Q: What does LDA (VWN) give for Ti5Hf2N7 (C2/m) (ordered, space group C2/m, 43% unlike pairs)?
A: The density of electronic states g(E) within roughly 0.4 eV on either side of the Fermi level is 0.388 states/eV per atom.

Q: What does PBE+D3(BJ) give for ordered GeS1.25Te0.75 (Pm)?
A: The density of electronic states g(E) within roughly 0.4 eV on either side of the Fermi level is 0.344 states/eV per atom.

Task: estimate the DFT (LDA) result for W2K3OBr10 (I4/mmm) (remark: doubtful).
Answer: density of electronic states g(E) within roughly 0.4 eV on either side of the Fermi level 0.590 states/eV per atom

Q: What does rev-vdW-DF2 give for MnTe (Cmcm) (-1.2% uniaxial strain parallel to [010])?
A: The density of electronic states g(E) within roughly 0.4 eV on either side of the Fermi level is 0.756 states/eV per atom and the largest local spin magnetic moment μ_spin is 3.455 Bohr magnetons.
In experiments on unstrained MnTe (NiAs type, P63/mmc), the ordered moment is 5 μB (for Mn).